Simulation summary

## NbCrCSi in R3m
MACE-MPA-0 (machine-learned potential) results
Voigt–Reuss–Hill shear modulus: 69.69 GPa
VRH Young's modulus: 183.3 GPa
single-crystal elastic constant C11: 242.4 GPa
single-crystal elastic constant C12: 117.4 GPa
single-crystal elastic constant C13: 124.4 GPa
single-crystal elastic constant C33: 271.6 GPa